First-principles data

| compound | space group | method | remark | energy of formation [eV/atom] |
|---|---|---|---|---|
| monoclinic V3PtN | C2/m | DFT-HSE06 | doubtful: it includes the strain energy of another functional's geometry | -0.83 |
| monoclinic InBNP | Cm | PET-MAD-S 1.6 (machine-learned potential) | - | 0.05 |
| SnCdHg2Se4 | I-42m | DFT-r2SCAN | - | -0.32 |
| LaHf2Ir2 | I4/mmm | DFT-PBEsol | - | -0.76 |